{"compound": "monoclinic ZrO₂(1̄11) hydroxylated to 4.5 bridged OH groups/nm²", "system": "surface Zr atom (bonded to 6 O, and to O of the adsorbate; 1.6 Å below the adsorbate-free surface's top heavy atom) beside intact adsorbed W(CO)6, at a coverage of 0.75/nm²", "method": "HSE06 ΔSCF on r²SCAN+rVV10 geometries", "remark": "its lab check passed, but had no case like this; less sure for a transition metal in a compound", "Zr 3d5/2 core-level shift with respect to the substrate line [eV]": -0.21}